Computed values

A Zn atom (bonded to 5 O; 3.94 Å from the defect) at an O vacancy holding two H (charge +2; as one H on metal and a hydroxyl; the missing O was bonded to 2 Ga and 1 Zn; nearest metals Ga at 1.8 Å, Zn at 1.9 Å, Ga at 2.4 Å, In at 2.8 Å and Zn at 3.6 Å) in melt-quenched amorphous InGaZnO4 (quench rate 270 K/ps) was studied in HSE06 on r2SCAN geometries (remark: such values missed their lab check; a learned potential made the glass; includes a lasting rearrangement of the glass), where its quadrupole coupling C_Q of ⁶⁷Zn equals -20.7 MHz.